Calculations on a sheet of PtSSe in C2/m (1 layer) with BEEF-vdW yield an IP of 6.20 eV.

With HSEsol, we obtain for the (100) surface of Sr2In2O5 in C2/m (19.2 Å film) an IP of 4.74 eV.

Calculations on ordered Sn₀.₅Ge₀.₅(0001) surface in P6₃/mmc (14.1 Å film, hydrogen-capped) with DFT (LDA) yield an IP of 4.30 eV.

With DFT-HSE06, we obtain for a sheet of TlCdFBr2 in P21/m (1 layer) an IP of 7.28 eV.